First-principles data

* Rh(acac)(cod)/NH3 thermal ALD process for Rh on Rh(111), doses: 10 Pa for 2 s then 100 Pa for 10 s, with 5 s purges, acac: acetylacetonate, cod: 1,5-cyclooctadiene: a mean-field microkinetic model on rev-vdW-DF2 (worse than guessing on published processes) (remark: this model missed its lab check; the model has no sink for the precursor's carbon, so any that stays limits growth; no growth of Rh, with solid C favoured; that may be false, as this functional puts deposition too far uphill) net Rh deposition per ALD cycle at 100 °C 0.00 atoms/nm², net Rh deposition per ALD cycle at 200 °C 0.00 atoms/nm², net Rh deposition per ALD cycle at 300 °C 0.00 atoms/nm²